Computed values

According to TASK, complex of one oxygen vacancy and 2 hydrogen atoms near the a-HfO2/a-SiO2 interface (0.3 angstroms inside the HfO2 (amorphous) from interface 1) (remark: one site in one model; the same calculation in HSE06 missed its lab check) has a transition level above valence band of amorphous HfO2 (+2/0) of 2.36 eV and a transition level above valence band of amorphous HfO2 (0/-2) of 4.19 eV.
According to HISS, oxygen vacancy near the a-HfO2/a-Al2O3 interface (d = 4.1 Å from interface 2 into a-HfO2, local coordination 3 × Hf) (remark: one site in one model; the glass itself may hold the carrier; the same calculation in HSE06 missed its lab check) has a transition level above valence band of amorphous HfO2 (+1/0) of 5.51 eV.